Computed values

Within r2SCAN, YNb2Ni9 (space group R-3m) is found to have a magnetisation of 0.19 T and a spin polarisation at Fermi level of -14 %.
Within HSE06, K2PuF7 (space group C2/c) is found to have a computed least direct gap of 3.21 eV.
Within r2SCAN, YPtSn (space group P-62m) is found to have a volume of 21.6 Å³/atom.
Within r2SCAN+U, Na2Tl2CoF6 (space group C2/m) is found to have an energy above hull of 51 meV/atom, a density of 5.84 g/cm³ and a formation energy with spin-orbit coupling of -2.343 eV/atom.
Within r2SCAN+rVV10, C4H14Al2N2O10P2 (space group P21/c) is found to have a nearest neighbours (H–O) of 0.96 Å, a nearest neighbours (N–H) of 1.05 Å, a nearest neighbours (H–C) of 1.09 Å, a nearest neighbours (P–O) of 1.52 Å and a nearest neighbours (Al–O) of 1.79 Å.
Ba7Rh(BO3)6 (space group R-3) was studied in r2SCAN, where its volume equals 14.7 Å³/atom.
Sr8PdIn2 (space group C2/m) was studied in r2SCAN, where its nearest neighbours (Sr–Pd) equals 3.21 Å and its nearest neighbours (Sr–In) equals 3.40 Å.
RbPu2Br6 (space group P-31m) was studied in r2SCAN+U, where its net magnetic moment equals 1.22 μB/atom.
Within r2SCAN+rVV10, BaPd2Se4 (space group P21/m) is found to have an energy above hull of 0.0 meV/atom, a cohesive energy of 4.07 eV/atom and a density of 6.32 g/cm³.
Mg2VNi3Sb3 (space group Cc) was studied in r2SCAN, where its electron density of states mass equals 3.5 m_e, its effective density of conduction states at 300 K equals 1.7e+20 per cm³, its distance to the next conduction band equals 0.00 eV, its hole mass equals 0.78 m_e, its hole density of states mass equals 1.0 m_e and its effective density of valence states at 300 K equals 2.5e+19 per cm³.
Within r2SCAN, LiBa2AlGe2 (space group Ibam) is found to have a sunlight absorbed by an opaque piece of 57 %, a daylight through a 10 nm film of 25 %, a width of hyperbolic range of 0.00 eV and a mean interband ε2 from 800 to 2500 nm of 7.0.
Within r2SCAN shifted to the HSE06 gap, RbSi (space group I41/acd) is found to have a computed onset above band gap of 0.24 eV, an onset of direct absorption at 10 per μm of 2.19 eV, a direct absorption at 589 nm of 6.2 per μm and an efficiency of an ideal solar cell 0.5 μm thick by direct absorption of 20.0 %.
Ca2AlSi (space group Amm2) was studied in r2SCAN, where its plasma frequency equals 2.58 eV, its rms Fermi velocity equals 4.72 ×10⁵ m/s, its resistivity times mean free path equals 36.7 ×10⁻¹⁶ Ω m², its lowest plasma frequency equals 1.42 eV, its highest plasma frequency equals 3.84 eV and its resistivity times mean free path along best axis equals 17.5 ×10⁻¹⁶ Ω m².
Within r2SCAN, Ca2SnRuO6 (space group P21/c) is found to have a shear modulus of 78.7 GPa, a Young's modulus of 205 GPa, a Poisson ratio of 0.30, a density of 5.51 g/cm³, a hydrostatic bulk modulus of 173 GPa and a universal anisotropy index of 0.21.
Within r2SCAN, SrCaPd4 (space group F-43m) (remark: metallic, and in good metals electrons carry most of the heat) is found to have a bulk over shear modulus of 2.70, a longitudinal sound speed of 4.30 km/s, a transverse sound speed of 2.14 km/s, a mean sound speed of 2.40 km/s, a Debye temperature of 266 K and a minimum lattice thermal conductivity of 0.66 W/(m K).
BaAg2VSe3S (space group P1) was studied in r2SCAN+rVV10, where its shear modulus equals 15.0 GPa, its Young's modulus equals 40.1 GPa, its Poisson ratio equals 0.34, its density equals 5.56 g/cm³, its hydrostatic bulk modulus equals 39.8 GPa and its universal anisotropy index equals 0.55.
LiCr(PO4)(OH) (space group P-1) was studied in r2SCAN+U shifted to the HSE06 gap, where its refractive index at 589 nm (at 38° from b) equals 1.76, its refractive index at 589 nm (at 8° from c) equals 1.76 and its refractive index at 589 nm (at 49° from a) equals 1.78.
K2SeCl4 (space group I4/mmm) was studied in r2SCAN + spin-orbit coupling, where its valence spin splitting equals 0.00 meV, its valence spin splitting coefficient α equals 0.00 eV Å, its conduction spin splitting equals 0.00 meV and its conduction spin splitting coefficient α equals 0.00 eV Å.
K4CaZn3F12 (space group Im-3m) was studied in r2SCAN, where its r2SCAN gap without the coupling equals 5.20 eV.
Ni2SnP (space group Pnma) was studied in r2SCAN, where its colour CIELAB (L*) equals 80, its colour CIELAB (a*) equals 2, its colour CIELAB (b*) equals 6 and its colour CIELAB (C*) equals 6.
Within r2SCAN+U, SrFeF6 (space group R-3m) is found to have a width of hyperbolic range of 0.31 eV and a mean interband ε2 from 800 to 2500 nm of 0.21.
Ta2NiSi2 (space group C2/m) was studied in r2SCAN, where its resistivity times mean free path along worst axis equals 53.9 ×10⁻¹⁶ Ω m².
Within r2SCAN, Hf3Ni2Rh (space group Cmmm) is found to have a nearest neighbours (Hf–Ni) of 2.64 Å and a nearest neighbours (Hf–Rh) of 2.73 Å.
RaGdF5 (space group C2/c) was studied in r2SCAN, where its field gradient Vzz (Ra) equals 11.3 ×10²¹ V/m², its field gradient's asymmetry (Ra) equals 0.82, its field gradient Vzz (Gd) equals 9.33 ×10²¹ V/m², its field gradient's asymmetry (Gd) equals 0.98, its quadrupole coupling size (Gd) equals 286 MHz and its highest NQR line (Gd) equals 165 MHz.